First-principles data

Formula & Space group & Functional & Bulk over shear modulus & Longitudinal sound speed [km/s] & Transverse sound speed [km/s] & Mean sound speed [km/s] & Debye temperature [K] & Minimum lattice thermal conductivity [W/(m K)] \\
\hline
CoGeS & No. 4 & DFT (r2SCAN) & 1.31 & 6.63 & 4.08 & 4.50 & 552 & 1.4 \\